First-principles data

compound & space group & system & method & remark & result \\
\hline
Sc$_2$CF$_2$ & R$\bar{3}$m, rhombohedral & under +1.5% shear between [11$\bar{2}$0] and [0001] & r2SCAN+D3(BJ) & doubtful & hole eff. mass (directional harmonic avg.) 1.071 m_e \\
BaCa$_3$Mg$_4$Bi$_4$H$_4$ & I4mm, tetragonal & - & DFT (r2SCAN) & - & hole eff. mass (directional harmonic avg.) 0.285 m_e; Voigt–Reuss–Hill shear modulus 23.09 GPa; isotropic Young's modulus in the Voigt–Reuss–Hill (VRH) scheme 57.25 GPa; c$_{11}$ 69.40 GPa; c$_{12}$ 28.05 GPa \\
sodium indium gallium sulfide (Na$_2$InGaS$_4$) & Amm2, orthorhombic & - & sX-LDA & doubtful & hole eff. mass (directional harmonic avg.) 1.579 m_e \\
thortveitite-type In$_2$Ge$_2$O$_7$ & - & under +4.5% shear between [001] and [010] & PBEsol+D3(BJ) & - & hole eff. mass (directional harmonic avg.) 1.200 m_e \\
strontium lanthanum tantalum oxide (Sr$_2$LaTaO$_6$) & R$\bar{3}$, rhombohedral & - & mBJ & doubtful & hole eff. mass (directional harmonic avg.) 3.193 m_e \\
Li2MgSiS2Te2 & C2 & - & SG4 & - & hole eff. mass (directional harmonic avg.) 1.476 m_e \\
CO$_2$-III & - & - & BEEF-vdW & - & hole eff. mass (directional harmonic avg.) 3.526 m_e \\
H3GaNF3 & Aem2 & +1.5% biaxial strain in the (010) plane & DFT-PBEsol & doubtful & hole eff. mass (directional harmonic avg.) 4.600 m_e \\
Na$_2$SiMoN$_4$ & I$\bar{4}$, tetragonal & (001) plane strained biaxially by +4.5%, remaining dimensions unchanged & vdW-DF-C09 & doubtful & hole eff. mass (directional harmonic avg.) 1.875 m_e \\
CTe$_2$ & Pbcn, orthorhombic & - & DFT (LDA) & - & hole eff. mass (directional harmonic avg.) 0.458 m_e \\
C$_8$H$_{12}$S$_4$ & P$\bar{1}$, triclinic & at 0.5 GPa & r2SCAN+D3(BJ) & - & hole eff. mass (directional harmonic avg.) 1.950 m_e \\
Si$_2$H$_6$O$_2$S & Cmcm, orthorhombic & - & optB88-vdW & - & hole eff. mass (directional harmonic avg.) 1.915 m_e \\
Pb$_3$Hg$_2$S$_4$Te & Imm2, orthorhombic & fixed Cd$_3$Hg$_2$S$_4$Te cell & DFT-PBEsol & - & hole eff. mass (directional harmonic avg.) 1.281 m_e \\
CF$_3$I & Cmce, orthorhombic & - & rVV10 & doubtful: this method may have relaxed the cell to another structure than the given one & hole eff. mass (directional harmonic avg.) 1.623 m_e \\
yttrium gallium indium nitride (Y$_3$Ga$_3$In$_2$N$_8$) & P2/m, monoclinic & - & DFT (r2SCAN) & doubtful & hole eff. mass (directional harmonic avg.) 0.949 m_e \\
cesium cadmium scandium chloride (Cs$_4$CdSc$_2$Cl$_{12}$) & R$\bar{3}$m, rhombohedral & under +2.25% shear between [11$\bar{2}$0] and [1$\bar{1}$00] & hybrid DFT (HSE06) & doubtful & hole eff. mass (directional harmonic avg.) 1.998 m_e \\
Y$_4$SiO$_8$ & C2/m, monoclinic & at 6 GPa & mBJ & doubtful & hole eff. mass (directional harmonic avg.) 6.293 m_e \\
LN-type ZnSnO$_3$ & - & (11$\bar{2}$0) plane strained biaxially by +1.5%, remaining dimensions unchanged & DFT (r2SCAN) & - & hole eff. mass (directional harmonic avg.) 2.344 m_e; energy relative to the unstrained structure 6.207 meV per atom; average in-plane stress (tensile positive) 6.035 GPa \\
K4NaLiB2P4 & Cm & at 3 GPa & PBEsol+D3 & - & hole eff. mass (directional harmonic avg.) 0.976 m_e \\
intermetallic Cs$_2$PtBi$_2$ & Cmcm, orthorhombic & - & DFT-PBEsol & doubtful & hole eff. mass (directional harmonic avg.) 0.266 m_e \\
ThOF$_2$ & Pmmn, orthorhombic & - & mTASK & - & hole eff. mass (directional harmonic avg.) 1.013 m_e \\
Lu$_2$C$_3$N$_6$ & C2/m, monoclinic & - & mTASK & doubtful & hole eff. mass (directional harmonic avg.) 1.626 m_e \\
thortveitite (Sc$_2$Si$_2$O$_7$) & - & at 10 GPa & DFT-PBEsol & - & hole eff. mass (directional harmonic avg.) 2.506 m_e \\
C$_{12}$H$_{12}$N$_2$Te$_2$ & P$\bar{1}$, triclinic & - & rVV10 & - & hole eff. mass (directional harmonic avg.) 1.100 m_e \\